First-principles data

Ru2NiCu (space group R-3m, No. 166); PBEsol; lowest ω_opt(Γ) (< 0 if imaginary) 90.31 cm⁻¹
Ir3Zn (space group Cmmm); HSE06; ΔEf -0.1 eV/atom
ordered CdBe2S2.5Se0.5 (space group R3m, No. 160); r2SCAN (remark: without LO-TO splitting); highest Γ-point phonon frequency 647 cm⁻¹
In2Ga2N3As (space group P3m1, No. 156); r2SCAN; ΔEf -0.2 eV/atom
Ti3Co2Cu (space group P4/mmm); r2SCAN; magnetic moment per atom 0.2 μB/atom
RbIn2TlSe4 (space group P-6m2, No. 187), biaxial ε∥ = +2%, (10-10) plane; SCAN+rVV10; calculated band gap Eg 1.0 eV
NiSe6Br2 (space group P-1, No. 2), cell parameters taken from PdSe6Br2; SG4; calculated band gap Eg 0.5 eV
Ta3Nb4 (space group I4/mmm), -2.4% biaxial strain in the (001) plane; HSE06; lowest ω_opt(Γ) (< 0 if imaginary) 29.42 cm⁻¹
YbCo2 (space group Fd-3m), +2% biaxial strain in the (001) plane; r2SCAN; magnetic moment per atom 1.0 μB/atom
ordered Sn0.5Ge0.5S0.5Se1.5 (space group Pm, No. 6); rVV10; volume per atom 24 Å³ per atom
LaMo2Si2C (space group P4/mmm, No. 123), +0.8% uniaxial deformation along [110]; PBEsol; density of states N(E) averaged over approximately EF ± 0.2 eV 0.479 states/eV per atom; energy difference ΔE with respect to the unstrained lattice 0.817 meV atom⁻¹; uniaxial stress σ (positive in tension) 2.007 GPa
ordered Ba0.5Ca0.5Te (space group R3m, No. 160); r2SCAN; volume per atom 38 Å³ per atom
NbTa2MoB4 (space group Amm2, No. 38); LDA; ΔEf -0.8 eV/atom
ordered AgGa0.5Al0.5O2 (space group I-4, No. 82); r2SCAN; ΔEf -1.7 eV/atom
PtPd (space group I41/amd, No. 141); r2SCAN; phonon-limited basal-plane resistivity at 300 K 14.43 μΩ cm; phonon contribution to the c-axis resistivity at 300 K 21.45 μΩ cm; e-ph coupling constant 0.533; electron mean free path λ (300 K) 4.694 nm
CsKLi2ZrSe4 (space group P2, No. 3); vdW-DF2; calculated band gap Eg 2.4 eV